Calculated properties

GGA-PBE gives the (10-10) 4H-SiC surface (10.7 Å film, hydrogen-capped) an ionization potential (IP) of 5.02 eV.